Relaxed structures from a DFT study of interstitial O near the interface of amorphous HfO2 on amorphous SiO2

They can include metastable forms and reference structures, such as a clean host or a free molecule. Learned potentials proposed many of the starting structures, and made any amorphous part.

A periodic cell (Hf40O151Si35), relaxed in r2SCAN:
226
Lattice="11 0 0 0 11 0 0 0 24.3671" pbc="T T T"
O 7.062 3.707 0.061
Si 8.012 2.386 0.172
Hf 8.059 7.353 0.153
Hf 3.334 10.761 0.223
O 1.22 3.278 0.563
O 0.821 8.744 0.552
O 7.043 1.266 0.898
Hf 4.344 7.598 0.896
O 9.32 2.807 1.079
Hf 10.618 4.62 1.161
O 6.257 8.008 1.18
O 1.66 0.267 1.272
O 9.084 8.743 1.361
Hf 7.288 10.097 1.425
Hf 10.833 10.398 1.375
O 8.733 5.874 1.541
O 4.014 0.892 1.864
O 3.469 9.285 1.873
O 9.017 0.148 1.988
Hf 2.255 2.108 2.059
O 0.675 5.869 2.282
O 4.181 3.385 2.511
O 3.471 6.707 2.48
Hf 5.669 1.963 2.694
O 0.174 1.418 2.894
O 5.879 10.783 2.897
O 7.393 3.016 2.98
O 0.225 9.118 2.988
Hf 9.252 1.891 3.094
O 9.838 4.118 3.23
Hf 1.668 7.628 3.233
O 7.539 9.037 3.211
Hf 7.916 4.977 3.262
O 1.552 3.469 3.409
Hf 9.373 8.236 3.367
Hf 3.75 10.462 3.499
Hf 4.023 5.079 3.688
O 5.994 5.496 3.666
O 2.565 1.012 3.903
Hf 0.398 4.987 4.344
O 8.168 0.568 4.365
O 8.386 6.655 4.371
O 10.942 7.091 4.396
O 2.77 8.776 4.474
O 5.339 1.697 4.608
O 2.209 5.98 4.59
Hf 6.73 10.001 4.732
Hf 1.163 1.991 4.981
O 10.016 2.314 5.178
O 9.276 9.087 5.242
O 4.757 10.149 5.18
O 3.897 3.887 5.332
O 7.665 4.412 5.469
O 6.196 8.145 5.485
O 0.347 0.152 5.612
O 4.485 6.297 5.597
O 1.287 3.88 5.83
Hf 6.544 6.186 5.772
Hf 9.297 0.381 6.021
O 10.184 5.288 6.037
Hf 9.823 7.296 6.197
Hf 4.153 8.381 6.154
Hf 4.492 2.195 6.356
O 2.454 1.65 6.603
Hf 9.092 3.593 6.635
Hf 2.768 5.161 6.599
O 7.384 10.601 6.595
O 8.072 6.797 7.088
O 0.463 8.044 7.105
O 8.379 1.792 7.158
Hf 0.876 10.08 7.178
O 2.82 9.735 7.295
O 3.136 7.035 7.451
O 4.928 0.555 7.56
O 5.914 2.946 7.584
O 9.885 10.365 7.684
O 3.42 3.7 7.946
O 5.061 8.761 7.937
O 7.331 10.096 7.947
O 10.982 3.05 8.008
O 1.251 5.5 8.034
O 5.849 5.803 8.053
Hf 6.754 1.005 8.387
Hf 1.827 2.255 8.489
O 8.782 4.257 8.528
O 0.944 0.446 8.653
Hf 1.641 7.405 8.793
Hf 7.793 6.087 8.986
Hf 3.971 10.349 8.969
Hf 5.117 4.03 9.235
Hf 10.825 4.641 9.253
O 9.799 6.508 9.268
Hf 4.88 7.384 9.364
O 3.346 1.3 9.486
O 0.401 8.945 9.567
O 8.468 1.204 9.714
O 3.142 8.486 9.657
Hf 10.066 10.81 9.68
O 6.912 7.638 9.842
O 3.8 5.772 9.917
O 5.896 10.575 9.873
O 6.005 2.249 10.038
O 6.856 4.69 10.218
O 1.399 3.531 10.258
O 1.066 6.274 10.513
Hf 7.992 2.99 10.613
O 9.028 9.294 10.623
O 9.87 3.722 10.922
Hf 10.393 7.716 10.896
O 4.001 3.612 11.01
O 10.893 0.885 11.07
Hf 7.014 9.382 11.059
O 5.062 8.326 11.302
O 3.69 10.563 11.313
Hf 4.195 1.624 11.373
Hf 2.598 5.041 11.441
Hf 0.295 2.582 11.876
O 8.966 6.654 11.904
Si 4.105 9.293 12.211
O 7.47 10.877 12.245
O 2.387 1.887 12.341
O 7.854 2.469 12.465
O 0.32 7.994 12.583
O 5.46 1.51 12.857
O 1.039 4.336 12.951
O 3.486 5.892 12.99
O 7.236 8.206 12.985
Si 7.034 1.191 13.059
O 2.919 8.631 13.086
Si 8.382 7.061 13.331
O 5.202 9.752 13.365
Si 1.859 1.415 13.835
O 0.326 1.884 13.757
O 1.993 10.844 14.008
Si 0.037 7.65 14.126
Si 6.135 8.688 14.144
O 9.647 4.17 14.246
O 7.7 5.863 14.167
O 9.431 7.812 14.322
Si 0.243 4.585 14.389
Si 4.311 6.047 14.361
O 5.338 7.325 14.416
Si 2.296 9.338 14.417
O 7.411 0.969 14.617
O 5.071 4.625 14.599
O 0.425 6.169 14.597
O 2.798 2.164 14.894
O 0.949 8.664 14.986
Si 8.409 4.763 15.136
O 7.012 9.414 15.294
O 3.393 9.312 15.604
O 3.453 6.293 15.735
O 7.225 3.82 15.753
O 0.713 3.908 15.779
Si 7.635 10.876 15.761
Si 5.606 3.926 15.966
O 4.944 2.474 16.278
O 9.184 10.912 16.267
Si 3.394 2.022 16.386
O 9.151 5.45 16.397
O 0.291 1.463 16.83
O 3.098 0.54 16.931
O 6.8 0.295 17.072
Si 0.886 2.979 17.084
Si 3.347 9.966 17.078
O 5.07 4.847 17.212
Si 4.197 6.228 17.183
Si 10.001 0.678 17.449
O 2.486 2.955 17.356
O 5.314 7.38 17.415
O 4.744 9.844 17.799
Si 8.936 5.736 17.964
O 2.33 9.118 18.004
O 9.14 1.831 18.232
O 7.622 6.584 18.171
Si 6.158 10.393 18.224
O 3.095 6.518 18.335
O 0.145 3.511 18.432
O 10.198 6.564 18.516
Si 6.439 7.545 18.568
O 7.017 9.06 18.558
O 10.391 10.61 18.609
O 8.698 4.363 18.774
Si 9.686 3.129 19.048
Si 2.59 7.901 19.053
O 5.975 0.295 19.528
O 1.218 7.594 19.78
Si 10.671 7.235 19.898
O 5.896 7.122 20.039
Si 9.903 10.219 20.11
O 3.641 8.393 20.199
O 9.875 8.61 20.232
O 8.427 10.786 20.432
Si 7.032 0.541 20.701
O 9.7 2.887 20.664
O 7.225 2.127 20.808
O 10.471 6.169 21.109
Si 4.728 7.564 21.073
O 10.913 10.899 21.183
Si 8.391 2.882 21.627
O 3.95 6.287 21.692
O 7.843 4.352 21.997
O 6.353 0 22.052
O 5.424 8.511 22.214
Si 0.441 0.342 22.637
O 1.007 1.879 22.593
O 5.224 4.233 22.649
O 1.044 7.504 22.627
Si 10.668 6.584 22.666
O 2.611 4.118 22.767
Si 3.896 5.147 22.859
O 1.746 10.293 22.947
O 8.584 2.072 23.037
Si 6.15 9.732 22.997
Si 6.711 4.644 23.132
O 9.431 7.463 23.146
Si 1.987 2.812 23.507
O 6.793 6.175 23.546
Si 1.608 8.687 23.539
O 10.77 5.339 23.71
O 3.206 8.621 23.84
O 7.527 9.341 23.762
O 10.462 0.051 23.86
O 3.114 1.805 24.105
O 3.945 5.92 24.271
O 5.291 10.258 24.288

A periodic cell (Hf40O151Si35, charge +1, net moment 1 μB), relaxed in r2SCAN:
226
Lattice="11 0 0 0 11 0 0 0 24.3671" pbc="T T T"
O 7.049 3.685 0.072
Hf 8.041 7.345 0.138
Si 8.008 2.369 0.17
Hf 3.327 10.753 0.221
O 1.205 3.275 0.571
O 0.83 8.737 0.606
O 7.045 1.244 0.9
Hf 4.334 7.592 0.881
O 9.312 2.785 1.091
Hf 10.606 4.606 1.15
O 6.244 8.013 1.176
O 1.661 0.263 1.296
O 9.061 8.723 1.373
Hf 7.261 10.08 1.413
Hf 10.831 10.41 1.407
O 8.723 5.856 1.531
O 4.017 0.886 1.866
O 3.48 9.289 1.871
O 8.993 0.117 2.039
Hf 2.262 2.108 2.051
O 0.646 5.866 2.292
O 4.159 3.382 2.5
O 3.444 6.708 2.469
Hf 5.655 1.958 2.684
O 0.144 1.375 2.922
O 5.883 10.782 2.916
O 7.38 3 2.977
O 0.19 9.122 3.023
Hf 9.225 1.87 3.102
O 9.818 4.095 3.244
Hf 7.907 4.959 3.228
Hf 1.639 7.627 3.221
O 7.497 9.012 3.213
O 1.519 3.45 3.404
Hf 9.343 8.236 3.365
Hf 3.754 10.46 3.496
O 5.98 5.482 3.643
Hf 4.004 5.085 3.658
O 2.556 1.006 3.909
Hf 0.38 4.977 4.334
O 8.115 0.55 4.422
O 8.36 6.64 4.366
O 10.903 7.092 4.41
O 2.773 8.766 4.457
O 5.309 1.709 4.602
O 2.184 5.982 4.58
Hf 6.749 9.983 4.735
Hf 1.144 1.969 4.978
O 9.994 2.256 5.195
O 4.775 10.136 5.177
O 3.875 3.895 5.312
O 9.189 9.119 5.262
O 7.643 4.371 5.443
O 6.191 8.119 5.476
O 4.47 6.287 5.572
O 0.341 0.123 5.684
Hf 6.53 6.16 5.723
O 1.27 3.865 5.817
Hf 9.308 0.313 6.019
O 10.158 5.259 6.038
Hf 4.143 8.366 6.114
Hf 9.79 7.264 6.198
Hf 4.457 2.22 6.331
O 2.45 1.653 6.606
Hf 9.057 3.563 6.606
Hf 2.748 5.166 6.574
O 7.319 10.418 6.883
O 8.249 1.734 7.049
O 8.051 6.676 7.064
O 0.429 8.033 7.106
O 2.818 9.754 7.285
Hf 0.865 10.053 7.272
O 3.132 7.041 7.43
O 4.967 0.568 7.485
O 5.896 2.955 7.61
O 7.647 9.333 7.62
O 9.834 10.405 7.748
O 3.412 3.716 7.935
O 5.09 8.762 7.891
O 10.969 3.018 7.995
O 1.244 5.494 8.016
O 5.81 5.787 8.083
Hf 6.715 1.138 8.365
Hf 1.833 2.262 8.495
O 8.753 4.194 8.515
O 0.941 0.457 8.719
Hf 1.659 7.391 8.79
Hf 4.024 10.358 8.925
Hf 7.782 6.04 8.982
Hf 10.815 4.621 9.221
O 9.786 6.483 9.233
Hf 5.078 4.065 9.252
Hf 4.889 7.389 9.338
O 3.387 1.316 9.456
O 0.417 8.947 9.529
O 8.457 1.207 9.649
O 3.165 8.516 9.621
O 6.041 10.528 9.635
Hf 10.087 10.85 9.739
O 6.925 7.622 9.8
O 3.771 5.807 9.913
O 5.994 2.254 10.043
O 6.847 4.676 10.235
O 1.381 3.534 10.251
O 1.059 6.275 10.492
Hf 7.995 2.994 10.617
O 9.057 9.302 10.623
O 9.855 3.755 10.916
Hf 10.395 7.695 10.87
O 3.982 3.653 11.014
Hf 7.044 9.383 10.986
O 10.833 0.922 11.153
O 3.828 10.597 11.25
O 5.1 8.361 11.261
Hf 4.165 1.669 11.393
Hf 2.578 5.078 11.463
Hf 0.274 2.637 11.909
O 8.954 6.661 11.86
O 7.373 10.915 12.149
Si 4.154 9.323 12.19
O 2.359 1.903 12.331
O 7.854 2.468 12.462
O 0.336 7.944 12.547
O 5.435 1.564 12.869
Si 7.004 1.202 13.045
O 1.05 4.371 12.962
O 3.486 5.928 12.987
O 7.248 8.228 12.952
O 2.919 8.693 13.014
Si 8.382 7.07 13.296
O 5.211 9.764 13.377
Si 1.851 1.444 13.845
O 0.324 1.932 13.782
O 1.995 10.875 13.984
O 7.706 5.868 14.13
Si 0.047 7.65 14.102
Si 6.157 8.693 14.133
O 9.662 4.192 14.237
O 9.441 7.815 14.277
Si 0.254 4.605 14.416
Si 4.323 6.059 14.361
O 5.356 7.33 14.394
Si 2.303 9.364 14.374
O 7.425 0.927 14.577
O 5.069 4.63 14.582
O 0.442 6.188 14.621
O 2.808 2.195 14.881
O 0.95 8.694 14.926
Si 8.409 4.78 15.119
O 7.043 9.397 15.285
O 3.392 9.312 15.563
O 7.23 3.826 15.722
O 3.468 6.308 15.731
O 0.717 3.92 15.8
Si 7.659 10.864 15.75
Si 5.611 3.928 15.949
O 4.956 2.471 16.259
O 9.208 10.916 16.255
Si 3.404 2.026 16.375
O 9.139 5.478 16.38
O 0.305 1.466 16.834
O 3.095 0.536 16.889
Si 3.353 9.963 17.043
O 6.824 0.293 17.055
Si 0.899 2.979 17.101
O 5.076 4.845 17.196
Si 4.204 6.226 17.184
O 2.502 2.952 17.356
O 5.321 7.374 17.427
Si 10.013 0.68 17.451
O 4.759 9.851 17.744
Si 8.944 5.745 17.956
O 2.349 9.11 17.977
O 9.147 1.832 18.227
O 7.637 6.595 18.188
Si 6.163 10.398 18.203
O 3.095 6.511 18.331
O 0.16 3.505 18.45
O 10.216 6.561 18.505
Si 6.445 7.547 18.579
O 7.013 9.066 18.563
O 10.396 10.614 18.616
O 8.71 4.364 18.752
Si 9.69 3.13 19.046
Si 2.595 7.901 19.04
O 5.967 0.307 19.502
O 1.222 7.615 19.776
Si 10.679 7.239 19.888
O 5.905 7.119 20.051
Si 9.891 10.214 20.11
O 3.65 8.39 20.187
O 9.867 8.604 20.226
O 8.415 10.785 20.42
Si 7.017 0.538 20.684
O 9.687 2.891 20.664
O 7.21 2.122 20.816
O 10.483 6.169 21.101
Si 4.723 7.554 21.07
O 10.884 10.886 21.209
Si 8.38 2.877 21.625
O 3.941 6.276 21.687
O 7.828 4.343 22.012
O 6.334 10.981 22.029
O 5.406 8.491 22.233
O 0.985 1.869 22.611
Si 0.412 0.334 22.657
O 5.205 4.216 22.663
Si 10.657 6.574 22.66
O 1.025 7.504 22.657
O 2.592 4.11 22.768
Si 3.879 5.138 22.854
O 8.584 2.066 23.037
Si 6.138 9.724 22.986
O 1.718 10.288 22.979
Si 6.692 4.624 23.143
O 9.413 7.446 23.138
Si 1.97 2.808 23.51
O 6.768 6.153 23.572
Si 1.588 8.683 23.57
O 10.756 5.328 23.708
O 3.192 8.622 23.846
O 7.516 9.335 23.756
O 10.444 0.046 23.896
O 3.095 1.808 24.129
O 3.922 5.914 24.267
O 5.286 10.262 24.283

A periodic cell (Hf40O151Si35, charge +2), relaxed in r2SCAN:
226
Lattice="11 0 0 0 11 0 0 0 24.3671" pbc="T T T"
O 7.065 3.701 0.083
Hf 8.046 7.36 0.114
Si 8.01 2.376 0.164
Hf 3.322 10.741 0.242
O 1.209 3.276 0.586
O 0.824 8.72 0.567
O 7.053 1.256 0.916
Hf 4.342 7.586 0.891
O 9.322 2.792 1.085
Hf 10.629 4.622 1.135
O 6.248 8.02 1.174
O 1.642 0.257 1.308
O 9.077 8.743 1.35
Hf 7.262 10.084 1.409
Hf 10.823 10.366 1.352
O 8.735 5.902 1.554
O 4.021 0.868 1.894
O 3.462 9.277 1.902
O 9.015 0.122 2.028
Hf 2.267 2.094 2.06
O 0.676 5.864 2.287
O 4.18 3.369 2.508
O 3.464 6.697 2.49
Hf 5.671 1.949 2.693
O 5.906 10.767 2.938
O 0.166 1.418 2.978
O 7.389 3.006 2.998
O 0.205 9.108 3.001
Hf 9.24 1.888 3.057
O 9.831 4.104 3.229
Hf 7.916 4.971 3.224
Hf 1.666 7.632 3.227
O 7.508 8.984 3.193
Hf 9.362 8.212 3.324
O 1.567 3.458 3.421
Hf 3.786 10.455 3.52
Hf 4.005 5.062 3.662
O 5.985 5.461 3.672
O 2.558 0.979 3.939
Hf 0.395 4.97 4.317
O 8.11 0.557 4.405
O 8.376 6.63 4.378
O 10.914 7.086 4.388
O 2.789 8.761 4.489
O 5.293 1.697 4.609
O 2.189 5.975 4.596
Hf 6.797 9.909 4.751
Hf 1.132 1.95 4.974
O 9.978 2.27 5.198
O 9.17 9.12 5.223
O 4.822 10.109 5.2
O 3.874 3.888 5.339
O 7.657 4.369 5.476
O 6.207 8.079 5.491
O 4.469 6.272 5.589
Hf 6.522 6.114 5.749
O 0.287 0.11 5.78
O 1.263 3.845 5.822
Hf 9.268 0.397 5.961
O 10.174 5.263 6.03
Hf 4.161 8.337 6.107
Hf 9.77 7.252 6.152
Hf 4.438 2.2 6.328
O 2.426 1.63 6.625
Hf 9.088 3.591 6.64
Hf 2.728 5.16 6.574
O 7.438 10.38 6.918
O 8.273 1.757 7.091
O 8.049 6.709 7.074
O 0.385 8.02 7.103
O 2.764 9.786 7.331
Hf 0.854 9.993 7.336
O 3.092 7.052 7.403
O 4.981 0.559 7.512
O 5.874 2.956 7.601
O 8.263 9.504 7.7
O 9.525 10.26 7.802
O 5.072 8.753 7.894
O 10.938 3.083 7.992
O 3.373 3.691 7.957
O 1.239 5.489 8.042
O 5.811 5.793 8.073
Hf 6.71 1.153 8.381
Hf 1.785 2.278 8.471
O 8.735 4.221 8.546
O 0.591 0.535 8.614
Hf 1.664 7.376 8.799
Hf 7.787 6.067 8.985
Hf 4.057 10.335 8.95
Hf 5.061 4.076 9.237
Hf 10.801 4.643 9.262
O 9.785 6.502 9.266
Hf 4.9 7.384 9.351
O 3.23 1.223 9.458
O 0.424 8.988 9.476
O 3.172 8.501 9.63
O 6.091 10.51 9.628
O 8.46 1.265 9.693
O 6.937 7.656 9.791
O 3.761 5.808 9.895
Hf 10.031 10.949 9.884
O 5.96 2.256 10.031
O 6.809 4.712 10.245
O 1.349 3.528 10.267
O 1.063 6.293 10.516
O 9.055 9.315 10.647
Hf 7.952 3.052 10.659
O 9.832 3.75 10.949
Hf 10.409 7.729 10.884
O 3.956 3.641 10.983
Hf 7.04 9.378 11.043
O 3.869 10.579 11.239
O 10.848 0.885 11.297
O 5.107 8.337 11.27
Hf 4.118 1.663 11.39
Hf 2.583 5.083 11.473
O 8.988 6.685 11.877
Hf 0.267 2.672 11.964
O 7.397 10.959 12.136
Si 4.171 9.31 12.201
O 2.345 1.913 12.35
O 7.783 2.518 12.493
O 0.338 8.007 12.557
O 5.392 1.546 12.85
O 1.069 4.382 12.97
O 3.51 5.928 12.978
O 7.272 8.234 12.973
O 2.935 8.703 13.029
Si 6.968 1.216 13.053
Si 8.41 7.079 13.319
O 5.253 9.761 13.357
O 0.335 1.966 13.828
Si 1.855 1.456 13.878
O 1.991 10.883 13.981
O 7.73 5.871 14.135
Si 0.065 7.68 14.115
O 9.687 4.2 14.232
Si 6.174 8.693 14.156
O 9.46 7.831 14.301
Si 0.273 4.625 14.436
Si 4.338 6.057 14.364
O 5.368 7.333 14.394
Si 2.321 9.381 14.39
O 7.377 0.932 14.582
O 5.085 4.629 14.58
O 0.466 6.209 14.599
O 2.83 2.199 14.895
O 0.975 8.706 14.95
Si 8.428 4.776 15.124
O 7.052 9.407 15.303
O 3.426 9.343 15.56
O 7.245 3.826 15.72
O 3.473 6.31 15.724
O 0.744 3.953 15.817
Si 7.662 10.883 15.762
Si 5.626 3.932 15.954
O 9.219 10.963 16.228
O 4.974 2.476 16.269
Si 3.421 2.034 16.396
O 9.168 5.463 16.381
O 0.32 1.493 16.837
O 3.1 0.547 16.907
O 6.849 0.301 17.08
Si 0.918 3.002 17.117
Si 3.371 9.975 17.053
O 5.088 4.856 17.191
Si 4.202 6.228 17.185
Si 10.021 0.708 17.442
O 2.522 2.97 17.367
O 5.302 7.39 17.436
O 4.776 9.868 17.751
Si 8.945 5.755 17.952
O 2.366 9.105 17.965
O 7.616 6.585 18.137
O 9.161 1.859 18.224
Si 6.181 10.4 18.221
O 3.084 6.498 18.324
O 0.175 3.529 18.461
O 10.201 6.597 18.494
Si 6.445 7.545 18.574
O 7.024 9.061 18.57
O 10.385 10.624 18.598
O 8.723 4.386 18.771
Si 2.6 7.896 19.032
Si 9.705 3.15 19.054
O 5.976 0.302 19.522
O 1.222 7.625 19.765
Si 10.677 7.258 19.878
O 5.92 7.113 20.052
Si 9.901 10.232 20.099
O 3.658 8.377 20.179
O 9.874 8.624 20.23
O 8.431 10.806 20.437
Si 7.028 0.552 20.697
O 9.701 2.899 20.67
O 7.216 2.138 20.815
O 10.48 6.18 21.085
Si 4.735 7.553 21.066
O 10.919 10.903 21.18
Si 8.39 2.885 21.624
O 3.958 6.281 21.701
O 6.346 0.006 22.05
O 7.846 4.352 22.02
O 5.409 8.507 22.224
Si 0.436 0.337 22.633
O 1.012 1.87 22.616
Si 10.673 6.581 22.64
O 1.051 7.496 22.629
O 5.219 4.215 22.671
O 2.609 4.11 22.789
Si 3.895 5.139 22.863
O 8.584 2.068 23.038
Si 6.134 9.738 22.985
O 1.74 10.288 22.972
Si 6.704 4.629 23.143
O 9.437 7.458 23.136
Si 1.984 2.808 23.525
Si 1.606 8.676 23.542
O 6.778 6.161 23.568
O 10.769 5.338 23.697
O 7.513 9.343 23.757
O 10.454 0.041 23.861
O 3.202 8.621 23.861
O 3.095 1.808 24.175
O 3.941 5.911 24.281
O 5.286 10.268 24.294

A periodic cell (Hf40O151Si35, charge +2), relaxed in r2SCAN:
226
Lattice="11 0 0 0 11 0 0 0 24.3671" pbc="T T T"
O 7 3.762 0.105
Si 7.942 2.436 0.188
Hf 8.007 7.393 0.174
Hf 3.344 10.807 0.159
O 1.181 3.273 0.542
O 0.952 8.624 0.8
O 6.955 1.339 0.934
Hf 4.362 7.582 0.865
O 9.265 2.852 1.089
Hf 10.573 4.601 1.113
O 1.689 0.267 1.303
O 6.244 8.08 1.272
O 8.726 5.877 1.517
O 8.934 8.776 1.455
Hf 7.204 10.124 1.464
Hf 10.785 10.585 1.473
O 3.992 0.975 1.82
O 3.499 9.324 1.783
O 8.932 0.231 2.003
Hf 2.252 2.151 2.027
O 0.727 5.86 2.198
O 3.421 6.774 2.458
O 4.17 3.438 2.608
Hf 5.643 2.013 2.676
O 0.124 1.376 2.833
Hf 1.43 7.775 2.788
O 5.791 10.877 2.851
O 7.36 3.067 3.015
O 0.037 9.285 3.01
Hf 9.213 1.965 3.117
O 9.849 4.158 3.231
Hf 7.937 5.023 3.23
O 1.513 3.457 3.392
O 7.432 9.246 3.433
Hf 3.678 10.469 3.385
Hf 9.228 8.389 3.455
O 6.038 5.515 3.62
Hf 4.067 5.23 3.711
O 2.55 1.045 3.891
O 10.905 7.118 4.208
O 2.45 8.855 4.231
Hf 0.495 5.037 4.252
O 8.158 0.701 4.377
O 8.322 6.731 4.402
O 5.366 1.506 4.675
O 2.293 6.006 4.753
Hf 6.564 10.409 4.821
Hf 1.13 1.944 4.988
O 4.63 9.805 5.027
O 10.019 2.311 5.154
O 4.712 6.713 5.322
O 4.093 4.059 5.44
O 9.416 9.139 5.354
O 7.668 4.452 5.495
O 0.319 0.175 5.752
O 1.289 3.83 5.795
Hf 6.642 6.237 5.797
O 6.682 8.404 5.799
O 10.279 5.289 5.919
Hf 3.542 8.276 5.853
Hf 9.228 0.367 6.07
Hf 9.913 7.279 6.123
Hf 4.463 2.232 6.349
O 2.459 1.666 6.609
Hf 9.165 3.639 6.578
Hf 2.657 5.033 6.653
O 7.298 10.775 6.661
O 8.257 6.668 7.103
O 0.548 7.961 7.079
O 8.437 1.869 7.174
O 6.495 8.41 7.189
O 2.754 9.68 7.269
Hf 0.762 10.025 7.292
O 3.134 6.904 7.39
O 4.899 0.531 7.451
O 5.058 8.587 7.536
O 5.935 2.857 7.611
O 9.768 10.328 7.786
O 0.025 3.027 7.996
O 3.426 3.626 7.995
O 5.892 5.74 8.007
O 1.226 5.448 8.091
Hf 6.8 1.006 8.221
Hf 1.816 2.205 8.53
O 8.839 4.214 8.502
O 0.904 0.416 8.734
Hf 1.69 7.347 8.809
Hf 4.034 10.398 8.901
Hf 7.86 6 8.985
Hf 5.131 3.966 9.264
Hf 10.815 4.56 9.306
Hf 4.924 7.294 9.306
O 9.833 6.426 9.357
O 3.352 1.227 9.496
O 3.296 8.486 9.48
O 0.454 8.883 9.523
O 6.054 10.326 9.474
O 8.417 1.101 9.653
O 6.928 7.581 9.755
Hf 10.051 10.801 9.763
O 3.863 5.762 9.929
O 5.965 2.16 10.06
O 6.886 4.603 10.196
O 1.38 3.472 10.293
O 1.154 6.276 10.547
Hf 7.965 2.883 10.624
O 9.058 9.239 10.65
O 9.83 3.654 10.941
Hf 10.442 7.672 10.93
O 3.992 3.6 11.008
Hf 7.035 9.307 10.995
O 10.81 0.87 11.175
O 3.919 10.534 11.237
O 5.111 8.262 11.27
Hf 4.177 1.625 11.431
Hf 2.595 5.019 11.508
O 9.012 6.632 11.918
Hf 0.269 2.572 11.956
O 7.28 10.91 12.062
Si 4.201 9.26 12.202
O 2.362 1.855 12.352
O 7.817 2.424 12.476
O 0.369 7.966 12.597
O 5.401 1.535 12.939
O 1.061 4.327 12.976
O 3.5 5.88 13.009
O 7.288 8.201 12.97
O 2.955 8.663 13.03
Si 6.97 1.153 13.051
Si 8.426 7.05 13.346
O 5.256 9.71 13.38
O 0.338 1.873 13.818
Si 1.873 1.408 13.882
O 2.044 10.841 14.011
Si 0.083 7.643 14.149
O 7.731 5.854 14.167
Si 6.185 8.64 14.158
O 9.675 4.163 14.255
O 9.476 7.808 14.327
Si 0.266 4.581 14.437
Si 4.338 6.019 14.387
O 5.377 7.281 14.392
Si 2.358 9.332 14.405
O 7.462 0.824 14.543
O 5.079 4.591 14.608
O 0.467 6.163 14.62
O 2.82 2.19 14.901
O 1.01 8.661 14.976
Si 8.424 4.75 15.147
O 7.066 9.329 15.319
O 3.457 9.291 15.586
O 7.241 3.796 15.745
O 3.48 6.289 15.748
O 0.731 3.906 15.82
Si 7.663 10.81 15.767
Si 5.623 3.908 15.986
O 4.958 2.459 16.303
O 9.195 10.9 16.304
Si 3.405 2.013 16.403
O 9.155 5.452 16.402
O 3.087 0.515 16.886
O 0.289 1.467 16.854
O 6.773 0.27 17.02
Si 0.896 2.971 17.131
Si 3.357 9.947 17.067
O 5.096 4.846 17.22
Si 4.214 6.223 17.206
O 2.499 2.931 17.386
O 5.324 7.383 17.433
Si 10.006 0.682 17.484
O 4.726 9.856 17.841
Si 8.945 5.746 17.972
O 2.326 9.088 17.965
O 7.646 6.614 18.19
Si 6.152 10.41 18.219
O 9.141 1.831 18.271
O 3.101 6.508 18.35
O 0.152 3.504 18.475
O 10.224 6.557 18.513
Si 6.449 7.561 18.586
O 7.013 9.083 18.577
O 10.409 10.618 18.643
O 8.699 4.372 18.777
Si 2.587 7.9 19.049
Si 9.681 3.14 19.079
O 6.002 0.359 19.492
O 1.218 7.621 19.803
Si 10.671 7.251 19.891
O 5.899 7.133 20.056
Si 9.889 10.213 20.125
O 3.64 8.411 20.189
O 9.838 8.604 20.225
O 8.434 10.828 20.45
Si 7.034 0.586 20.687
O 9.672 2.935 20.705
O 7.2 2.174 20.828
O 10.463 6.196 21.115
Si 4.717 7.582 21.07
O 10.905 10.835 21.234
Si 8.352 2.938 21.652
O 3.922 6.315 21.699
O 6.342 0.018 22.025
O 7.802 4.407 22.053
O 5.411 8.527 22.225
O 0.95 1.839 22.618
Si 0.384 0.304 22.684
O 2.552 4.128 22.733
O 5.177 4.252 22.663
Si 10.614 6.583 22.672
Si 3.84 5.159 22.845
O 0.974 7.517 22.751
Si 6.147 9.759 22.975
O 8.527 2.116 23.067
O 1.673 10.252 23.087
Si 6.647 4.69 23.167
O 9.387 7.458 23.186
Si 1.94 2.818 23.47
O 6.683 6.22 23.628
O 10.709 5.305 23.678
Si 1.607 8.644 23.669
O 3.218 8.607 23.827
O 7.499 9.364 23.783
O 10.405 0.011 23.911
O 3.086 1.833 24.067
O 3.866 5.908 24.275
O 5.288 10.306 24.269
